Computed values

[r²SCAN+rVV10] a free-standing (100) film of 10 cation layers cut from tetragonal (P42/nmc) ZrO2, indexed on a 3.6 × 3.6 × 5.2 Å cell, bare (remark: not checked against measurements; it may have no barrier to the lower form; only metastable; the k-mesh can miss a band edge): energy from the valence band maximum to the vacuum level (average of both surfaces) = 6.17 eV, Eea averaged over the two sides = 2.60 eV, theoretical electronic band gap (counting any surface states) = 3.57 eV
[one-shot HSE06 on r²SCAN+rVV10 orbitals and geometries] a free-standing (211) film of 4 cation layers cut from antipolar orthorhombic (Pbca) HfO2, indexed on a 10.0 × 5.2 × 5.0 Å cell, bare (remark: not checked against measurements; the k-mesh can miss a band edge): energy from the valence band maximum to the vacuum level (average of both surfaces) = 7.81 eV, Eea averaged over the two sides = 2.25 eV, theoretical electronic band gap (counting any surface states) = 5.57 eV
[r²SCAN+rVV10] a free-standing (001) film of 6 cation layers cut from monoclinic (P21/c) Hf0.5Zr0.5O2, Hf and Zr in alternate planes, with 2 × (O added as a peroxide) on each face per 27 Å² cell (remark: the same calculation in HSE06 missed its lab check; the k-mesh can miss a band edge): bulk-based ionization potential (IP) of the surface with higher E_vac = 8.84 eV, ionization energy from the bulk VBM at the surface with the lower vacuum level = 8.81 eV